Calculated properties

| Crystal | Case | Theory | Remark | Result |
|---|---|---|---|---|
| amorphous phase of Al₂SiO₅ | reaction Si-O + NH3 → Si-NH2 + H-O of one molecule with one Si-O bond, reaction at Si in 4-fold O coordination, cleaving a representative 1.66 Å bond to O that is linked to 1 Si and 2 Al at 106° and 116° to the cleaved bond | r2SCAN+rVV10 | barely checked against measurements; a learned potential made the glass; other bonds change too; probably about 0.2 eV too low, to judge by coupled cluster on molecules; the search is unsure in glasses with a metal; includes the molecule's move from another atom, where it may react more easily; the attacked bond doesn't fully break | barrier to reaction from the molecule's energetically most favourable state beside the bond 2.75 eV |
| the reaction tmm* → CH2C(CH)CH2* + H* on Al-terminated RuAl(100) | tmm: trimethylenemethane | optB88-vdW//rev-vdW-DF2 | not checked against measurements | surface reaction energy ΔE, each adsorbate in its own cell 0.68 eV |
| Ta(CH₃O)₃(NH)(ads) → Ta(CH₃O)₃(ads) + NH(ads) on ε-TaN(101̄1) (N termination) | - | harmonic transition-state theory on optB88-vdW//rev-vdW-DF2 | the same calculation in rev-vdW-DF2 missed its lab check on barriers; the saddle has no imaginary mode on a rigid slab | lg(k_fwd/s⁻¹) at 200 °C 8.0; lg(k_fwd/s⁻¹) at 300 °C 9.0; lg(k_fwd/s⁻¹) at 400 °C 9.6; base-10 logarithm of the per-site reverse rate constant in s⁻¹ at 300 °C and unit coverages 7.0 |
| amorphous In-Ga-Zn-O (In:Ga:Zn = 1:3:6) | O atom (bonded to 2 Ga and 1 Zn at 1.81 to 1.99 Å), defect-free quenched configuration #4 | r2SCAN with semicore states | such values missed their lab check; a learned potential made the glass | nuclear quadrupole coupling constant C_Q of ¹⁷O 5.16 MHz |